First-principles data

CO<sub>2</sub> adsorbed on dehydrated a-SiO<sub>2</sub> with strained, exposed Si sites and a free OH density of 1.4 nm⁻², 0.69 intact molecules per nm² by r2SCAN+rVV10 (remark: one small patch, and a learned potential made the glass; the surface is metastable, as it has a lower form; at best metastable, as a reacted form is lower in r2SCAN+rVV10) -> shortest hydrogen bond (O-H···O, from the surface's H to the acceptor) 2.21 Å, largest change in C-O bond length on adsorption 0.004 Å